Simulation summary

When C10H11ClN2O2S [P-1] is calculated with r2SCAN+rVV10, the elastic constant (C45) is -2.2 GPa, the elastic constant (C46) is -0.3 GPa and the elastic constant (C56) is -0.6 GPa.
When NiSBr [Pmmn] is calculated with r2SCAN+rVV10, the formation energy is -0.4 eV/atom.
We ran r2SCAN on monoclinic EuI2·2H2O [C2/c] and found that its electron density of states mass is 0.19 m_e, its effective density of conduction states at 300 K is 2.2e+18 per cm³, its distance to the next conduction band of its spin is 0.45 eV, its distance to the conduction bottom of the other spin is 0.21 eV, its hole density of states mass is 45 m_e and its effective density of valence states at 300 K is 7.5e+21 per cm³.
When RbTlPdCl4 [Pmmm] is calculated with r2SCAN+rVV10 shifted to the HSE06 gap, the refractive index at long wavelengths is 1.85, the electronic permittivity is 3.41, the refractive index at 589 nm is 1.90, the birefringence at long wavelengths is 0.175, the birefringence at 589 nm is 0.206 and the Abbe number is 23.
We ran r2SCAN+rVV10 on rhombohedral Li3Mg5PbSb3 [R3m] and found that its formation energy is -0.5 eV/atom.
We ran r2SCAN on tetragonal La2O2Pt [I4/mmm] and found that its distance to the next valence band is 0.18 eV.
We ran HSE06 on Tm2Cu(SO4)2(TeO3)2 [P-1] (remark: 4f levels left out) and found that its computed band gap is 4.3 eV.
When SbSeI [Pnma] is calculated with r2SCAN+rVV10, the elastic constant (C44) is 17.7 GPa, the elastic constant (C55) is 8.4 GPa and the elastic constant (C66) is 6.8 GPa.
When orthorhombic Rh2Sc7Se2 [Imm2] is calculated with r2SCAN, the absorption of a small sphere in water (400 to 700 nm) is 17 μm²/μm³ and the absorption of a small sphere in water (700 to 1350 nm) is 6.3 μm²/μm³.
When orthorhombic CuInMg2 [Amm2] is calculated with r2SCAN, the interband ε2 (0.5 eV) is 74, the interband ε2 (0.75 eV) is 25, the interband ε2 (1 eV) is 19, the interband ε2 (1.25 eV) is 28, the interband ε2 (1.5 eV) is 38 and the interband ε2 (2 eV) is 23.
We ran r2SCAN on tetragonal CoInLa2 [P4/mmm] and found that its mean Bader charge (La) is 1.14 e, its mean Bader charge (Co) is -1.22 e and its mean Bader charge (In) is -1.06 e.
We ran r2SCAN on rhombohedral Cu2Ga7Sc3 [R-3m] and found that its resistivity times mean free path along worst axis is 21.8 ×10⁻¹⁶ Ω m².